Calculated properties

Task: estimate the DFT-r2SCAN result for rhombohedral CoGaF6 (R-3, no. 148) (+0.75% uniaxial strain along [0001]).
Answer: average lateral strain -0.390 %

Task: estimate the DFT-r2SCAN result for AgCu (P21/m) (-0.75% uniaxial strain along [001]).
Answer: volume per atom 14.4 Å^3/atom

Q: What does DFT-HSE06 give for orthorhombic CdCu2SiTe4 (Ama2, no. 40) (+2.25% shear strain between [100] and [010])?
A: The electron effective mass is 0.19 m_e.

Task: estimate the AM05 result for cubic ZnKRbSe (F-43m, no. 216).
Answer: polycrystalline transverse sound velocity 1.532 km/s and elastic-constant Debye temperature TD 163.3 K